{"formula": "BaSr2IrO5", "sg": "Immm", "case": "193Ir Mössbauer spectrum", "xc": "DFT (r2SCAN)", "isomer shift (IS) at the Ir site relative to Ir metal [mm/s]": -1.06}
{"formula": "Bi4Ir", "sg": "I41/a", "case": "193Ir Mössbauer parameters", "xc": "r²SCAN+rVV10", "isomer shift (IS) at the Ir site relative to Ir metal [mm/s]": -0.80}
{"formula": "GaCuIr2", "sg": "Fm-3m", "case": "193Ir Mössbauer parameters", "xc": "DFT (r2SCAN)", "isomer shift (IS) at the Ir site relative to Ir metal [mm/s]": -1.11, "quadrupolar splitting for Ir [mm/s]": 0.00}
{"formula": "Zn4Pt2Ir", "sg": "Cmmm", "case": "193Ir Mössbauer parameters", "xc": "DFT (r2SCAN)", "isomer shift (IS) at the Ir site relative to Ir metal [mm/s]": -0.80}